Simulation summary

formula & space group & method & remark & energy of mixing from VO2 and TiO2 in the Pnnm structure [meV/atom] \\
\hline
TiVO4 & I41md & LDA & doubtful: it includes the strain energy of another functional's geometry & 19.70 \\